Compound  System  Theory  Remark  Decadic logarithm of the forward rate coefficient in s⁻¹ at 200 °C  Decadic logarithm of the forward rate coefficient in s⁻¹ at 300 °C  Decadic logarithm of the forward rate coefficient in s⁻¹ at 400 °C  log10 of the reverse rate coefficient in s⁻¹ per surface site at 300 °C, for unit coverages of the reacting species
the reaction CH3OH* → CH3O* + H* on Ir(111) precovered with 1.9 acac per nm²  1.61 nm² cell, acac: acetylacetonate  harmonic transition-state theory on optB88-vdW//rev-vdW-DF2  the same calculation in rev-vdW-DF2 missed its lab check on clean surfaces' barriers; the barrier may be too high, as the path starts above the reactants' lowest state  6.8  7.9  8.7  7.5